Calculated properties

Q: What does r2SCAN+rVV10 give for Sc₂O₂S(0001) covered by Rh₂P(111)?
A: The minimum atom–atom distance between film and substrate is 2.32 angstrom and the interface dipole barrier is 0.425 eV.

Q: What does r2SCAN+rVV10 give for Cmcm TaB(010) on F-43m LiAlSi(110)?
A: The minimum atom–atom distance between film and substrate is 2.26 angstrom and the interface dipole barrier is 0.0226 eV.

Q: What does r2SCAN+rVV10 give for ScAuSn(110) covered by TiAlN₂(001) [rock salt (100)], fit 2?
A: The minimum atom–atom distance between film and substrate is 2.49 angstrom and the interface dipole barrier is -2.62 eV.

Task: estimate the r2SCAN+rVV10 result for Sc₂Si₂O₇(110) covered by HoHg(110), fit 2.
Answer: minimum atom–atom distance between film and substrate 2.21 angstrom and interface dipole barrier 0.211 eV

Task: estimate the r2SCAN+rVV10 result for Cu₂ZnSiS₄(110) covered by δ-NbN(100).
Answer: minimum atom–atom distance between film and substrate 2.59 angstrom and interface dipole barrier -1.03 eV

Task: estimate the r2SCAN+rVV10 result for monoclinic Ga₂O₃(100) covered by MoP(101̄1).
Answer: minimum atom–atom distance between film and substrate 2.30 angstrom and interface dipole barrier 0.0823 eV

Q: What does r2SCAN+rVV10 give for Ca₂SiO₄(100) covered by cubic C(111), fit 2?
A: The minimum atom–atom distance between film and substrate is 1.44 angstrom.

Q: What does r2SCAN+rVV10 give for C2/c Cu6Sn5(001) on P42/nmc HfO2(001)?
A: The minimum atom–atom distance between film and substrate is 1.98 angstrom and the interface dipole barrier is 0.373 eV.

Task: estimate the r2SCAN+rVV10 result for Pm-3m TmIn3(100) on P21/c HfO2(11-1).
Answer: minimum atom–atom distance between film and substrate 2.09 angstrom and interface dipole barrier 0.0471 eV

Task: estimate the r2SCAN+rVV10 result for SrTiO₃(100) covered by Co₂FeAl(100), fit 2.
Answer: minimum atom–atom distance between film and substrate 1.89 angstrom and interface dipole barrier -0.268 eV

Task: estimate the r2SCAN+rVV10 result for Ta₅B₆(010) covered by HoMg(110).
Answer: minimum atom–atom distance between film and substrate 2.43 angstrom

Q: What does r2SCAN+rVV10 give for CaHI(001) covered by Pt(100)?
A: The minimum atom–atom distance between film and substrate is 2.76 angstrom and the interface dipole barrier is 1.60 eV.

Q: What does r2SCAN+rVV10 give for B₆As(101̄1) covered by SiC(110) (F4̄3m)?
A: The minimum atom–atom distance between film and substrate is 1.69 angstrom and the interface dipole barrier is -0.509 eV.

Q: What does r2SCAN+rVV10 give for Ba₃Nb₂O₈(0001) covered by Tb(0001)?
A: The minimum atom–atom distance between film and substrate is 2.23 angstrom and the interface dipole barrier is 2.61 eV.

Task: estimate the r2SCAN+rVV10 result for Fm-3m NbN(100) on Ia-3 AgSbF6(100), fit 2.
Answer: minimum atom–atom distance between film and substrate 1.97 angstrom and interface dipole barrier -1.81 eV

Q: What does r2SCAN+rVV10 give for PrAlO₃(011̄2) covered by Nb₃Te₄(101̄0), fit 3?
A: The minimum atom–atom distance between film and substrate is 1.85 angstrom.

Q: What does r2SCAN+rVV10 give for Mg₃BN₃(101̄0) covered by Tl(101̄0)?
A: The minimum atom–atom distance between film and substrate is 2.35 angstrom and the interface dipole barrier is 0.785 eV.

Q: What does r2SCAN+rVV10 give for InSb(110) covered by Ta(110)?
A: The minimum atom–atom distance between film and substrate is 2.79 angstrom and the interface dipole barrier is 0.971 eV.

Task: estimate the r2SCAN+rVV10 result for InGaP₂(100) [zincblende (110)] covered by Al(110), fit 4.
Answer: minimum atom–atom distance between film and substrate 2.37 angstrom and interface dipole barrier -0.265 eV

Q: What does r2SCAN+rVV10 give for BiGaO₃(001) covered by MoP(0001), fit 2?
A: The minimum atom–atom distance between film and substrate is 2.02 angstrom and the interface dipole barrier is -0.885 eV.

Q: What does r2SCAN+rVV10 give for CaSe(100) covered by Ag(100)?
A: The minimum atom–atom distance between film and substrate is 3.14 angstrom and the interface dipole barrier is 1.25 eV.

Q: What does r2SCAN+rVV10 give for Na₂Te(110) covered by CoPt(100), fit 2?
A: The minimum atom–atom distance between film and substrate is 2.67 angstrom and the interface dipole barrier is 1.45 eV.

Task: estimate the r2SCAN+rVV10 result for SrO(100) covered by YP(100).
Answer: minimum atom–atom distance between film and substrate 2.16 angstrom and interface dipole barrier 1.63 eV

Q: What does r2SCAN+rVV10 give for YTaO₄(001) covered by LaCu₂(0001)?
A: The minimum atom–atom distance between film and substrate is 2.27 angstrom and the interface dipole barrier is -0.995 eV.

Task: estimate the r2SCAN+rVV10 result for Fm-3m TaN(100) on Fm-3m ScN(100), fit 2.
Answer: minimum atom–atom distance between film and substrate 2.16 angstrom and interface dipole barrier -0.336 eV

Task: estimate the r2SCAN+rVV10 result for La₂Hf₂O₇(110) covered by Ir₂P(110).
Answer: minimum atom–atom distance between film and substrate 2.08 angstrom and interface dipole barrier 1.86 eV

Task: estimate the r2SCAN+rVV10 result for HgCdO₂(100) covered by TiN(100).
Answer: minimum atom–atom distance between film and substrate 1.76 angstrom and interface dipole barrier -1.73 eV

Q: What does r2SCAN+rVV10 give for CaZrO₃(010) covered by LaCd(110), fit 2?
A: The minimum atom–atom distance between film and substrate is 2.36 angstrom and the interface dipole barrier is 0.945 eV.

Q: What does r2SCAN+rVV10 give for SrBi₂Ta₂O₉(100) covered by PaAs₂(001)?
A: The minimum atom–atom distance between film and substrate is 2.04 angstrom and the interface dipole barrier is 2.42 eV.

Task: estimate the r2SCAN+rVV10 result for RbLaO₂(101̄4) covered by K(110).
Answer: minimum atom–atom distance between film and substrate 2.72 angstrom and interface dipole barrier 0.945 eV

Task: estimate the r2SCAN+rVV10 result for trigonal La₂O₃(011̄1) covered by CoGa(110).
Answer: minimum atom–atom distance between film and substrate 1.94 angstrom and interface dipole barrier 1.63 eV

Task: estimate the r2SCAN+rVV10 result for CaCd₂As₂(0001) covered by Al(111).
Answer: minimum atom–atom distance between film and substrate 2.58 angstrom and interface dipole barrier 0.0383 eV